Computed values

formula; case; functional; remark; initial-state O 1s binding-energy shift (relative to its element's mean in the defect-free film) [eV]; initial-state O 1s binding-energy shift (relative to the same atom without the defect) [eV]
a-InGaZnO4 obtained at a quenching rate of 270 K ps⁻¹; "O atom (bonded to 1 In and 2 Ga; 1.66 Å from the defect) at interstitial H (charge +1; as a hydroxyl; nearest metals Zn at 2.3 Å, Zn at 2.4 Å, Ga at 2.5 Å, Ga at 2.8 Å and In at 3.2 Å)"; r2SCAN; "not checked against measurements; a learned potential made the glass; without the cell's charged background, about 0.2 eV higher per unit of positive charge; with the core hole its sign may differ"; 0.49; 0.53